Simulation summary

At the DD-PBE0 on HSE06 geometries level, an interstitial H atom (Hᵢ) in 4H-silicon carbide in P6₃mc (4H polytype, charge 0, spin 1/2, about C3v symmetry, nucleus: Si with 4 C at 1.88 to 1.89 Å, 2.48 Å from the atom with the most spin, mean of 3 alike) (remark: this charge is never the stable one; the isotropic part lacks core polarization) shows an isotropic part of the ²⁹Si hyperfine tensor of -15.6 MHz and an anisotropic part b of the silicon-29 hyperfine interaction (where A∥ = a + 2b) of -1.31 MHz.
At the r²SCAN level, an In atom (bonded to 5 O; 2.71 Å from the defect) at interstitial H (charge +1; as a hydroxyl; nearest metals In at 2.6 Å, In at 2.7 Å, In at 2.7 Å, Ga at 2.9 Å and In at 3.0 Å) in amorphous oxide with a metal composition of In:Ga:Zn = 10:1:1 (remark: such values missed their lab check, which had only other elements; a learned potential made the glass) shows a ¹¹⁵In quadrupolar coupling constant C_Q of -192 MHz and a quadrupole asymmetry parameter η of 0.66.
At the r²SCAN+rVV10 level, a free-standing (110)-cut membrane of rutile-structured TiO₂ (P42/mnm) comprising 4 cationic layers (2×1 cell, with 1 H2O taken up on each face per 38 Å² cell) (remark: not checked against measurements) shows a surface stress f along the 5.90 Å cell axis (f > 0 for tension) of 1.23 N/m, a surface stress in the in-plane direction orthogonal to the 5.90 Å edge of the surface cell (positive values tensile) of 1.93 N/m and a surface shear stress magnitude along the 5.90 Å cell vector of 0.02 N/m.
According to ωB97M-V//ωB97X-D3(BJ), the gas-phase reaction Si(CH3)2(N(CH3)2)2 + SiF(OSiH3)3 → SiF(CH3)2(N(CH3)2) + Si(OSiH3)3(N(CH3)2) (second reactant: a molecular model of a fluoride; surface modeled: silica) has an Eckart tunneling correction factor for the highest transition state at 100 °C of 1, an Eckart tunneling correction factor for the highest transition state at 200 °C of 1, an Eckart tunneling correction factor for the highest transition state at 300 °C of 1 and an Eckart tunneling correction factor for the highest transition state at 400 °C of 1.
According to GGA-PBEsol, Ta(110)-supported Au6 cluster (lowest form found, unreacted with the surface) (remark: the same calculation in r2SCAN+rVV10 missed its lab check) has a −E_form per atom of the adsorbed cluster, relative to isolated adatoms (positive = stable) of 0.02 eV, a dissociation energy for loss of one atom as an isolated adatom of 0.02 eV, an E/atom above the bulk metal of -0.87 eV, a cluster binding energy per atom with respect to atoms in vacuum (> 0 if bound) of 4.60 eV, a dissociation energy into adsorbed 4-atom and 2-atom clusters of 0.10 eV and a dissociation energy into adsorbed 3-atom and 3-atom clusters of 0.12 eV.
At the B2GP-PLYP-D3(BJ)//ωB97X-D3(BJ) level, the dissociative attachment of a free electron to PHBr₂ (gas phase, products PBr₂⁻ and H) (remark: not checked against measurements) shows a thermochemical onset at 0 K of 1.20 eV.
According to ωB97M-V//ωB97X-D3(BJ), gaseous Sn(tBu) (name: (tert-butyl)tin) has a cation energy change on optimisation from the neutral molecule's geometry of -0.09 eV and an energy change on structural relaxation of the anion after vertical electron attachment of -0.10 eV.
According to ωB97X-D3(BJ), the gas-phase reaction Hf(CH3O)3Cp + SiF(OH)(OSiH3)2 → Hf(OSiF(OSiH3)2)(CH3O)3 + CpH (second reactant: a molecular model of a silanol beside a fluoride; surface modeled: silica) has a ΔS_r(T = 298 K, P = 1 bar) of -48.8 J/(mol K) and a change in zero-point energy on reaction of 2.2 kJ/mol.
At the RPBE//rev-vdW-DF2 level, the reaction Mo(acac)3* → Mo(acac)2* + acac* on Mo(110) (acac: acetylacetonate) (remark: the barrier may be too low, as DFT didn't follow the whole path; an earlier saddle may be higher) shows an E_a from the adsorbed reactant of 1.58 eV and an E_a,app (from the gas-phase reactant) of -0.41 eV.
According to r²SCAN-D4/SMD//B3LYP-D4, the wet-etch step in which HF in water breaks the Si-C bond of the SiC or SiCO model cluster Si(OH)₃-CH₂SiH₃ (3 further explicit waters, etchant at 1 mol/L, dissociative path) (remark: this method missed its lab check; the change with temperature is unreliable) has a log10 of the Eyring rate constant per bond (s⁻¹) at 80 °C and 1 M etchant of -8.9.
At the LDA on r²SCAN+rVV10 geometries level, a free-standing (011) slab of polar orthorhombic (Pca21) ZrO₂ with 8 cation layers (polar axis c, with 2 × (F⁻ added on the positive face and O replaced by F on the negative face) per 38 Å² cell) (remark: not checked against measurements; it may have no barrier to the lower form; only metastable) shows a vacuum level step across the film (positive-polarization side minus negative-polarization side) of 0.28 eV.
According to a mean-field microkinetic model on optB88-vdW//rev-vdW-DF2 (worse than guessing on published processes), thermal Al₃Ta ALD with the tantalum precursor Ta((CH₃)₃CN)(N(CH₃)₂)3 pulsed before the co-reactant AlH(CH₃)₂ on aluminum-terminated Al₃Ta(110) (doses: 10 Pa for 2 s then 100 Pa for 10 s, with 5 s purges) (remark: this model missed its lab check; growth from the precursor alone may be false; the model has no sink for the precursor's carbon, so any that stays limits growth; some by-products' volatility is assumed; the cycles deposit an excess of the co-reactant's metal, with solid AlN favoured; the co-reactant alone keeps depositing its own metal) has a net Al growth per cycle at 300 °C of 52 atoms/nm² and a net Ta growth per cycle at 300 °C of 0.036 atoms/nm².
At the r²SCAN + T-matrix and Boltzmann transport level, Be at the Mg position (Be_{Mg}) in magnesia (MgO) (neutral, Be relaxed off the site, 1e20 defects/cm³) (remark: this method missed its lab check) shows a decrease in the lattice contribution to the thermal conductivity at 300 K of 19 % and an increase in inverse thermal conductivity at 300 K of 4.3 m K/kW.
According to r²SCAN with semicore states, an O atom (bonded to 2 In, 1 Ga and 1 Zn at 1.94 to 2.20 Å) in amorphous oxide with a metal composition of In:Ga:Zn = 4:2:3 (defect-free, quenched sample 3) (remark: such values missed their lab check; a learned potential made the glass) has an oxygen-17 quadrupolar coupling C_Q of -3.29 MHz.
According to ωB97M-V//r²SCAN+rVV10, EtOH adsorbed on bare GaN(10-10) (coverage 1.01 per nm², reacted: split into C2H5O (on Ga) and H (on N), 1 O-H bond opened) (remark: not checked against measurements; other products may be lower) has a ΔE_ads, reactive, from the gas phase (exothermic < 0) of -2.59 eV.
According to HSE, Sb at the Al position (Sb_{Al}) in alpha-aluminum oxide in R-3c (net spin 0 μB at charge +2 and 1 μB at charge +1) (remark: one charge is never the lowest (negative U); such barriers missed their lab check, and real ones can be far lower) has a Marcus barrier for electron capture in charge state +2 of 0.45 eV, a ΔE_b for hole capture, q = +1 (classical, from potential energy curves along the configuration coordinate) of 1.15 eV and a Marcus activation energy for hole capture by the defect in charge state +1 of 0.79 eV.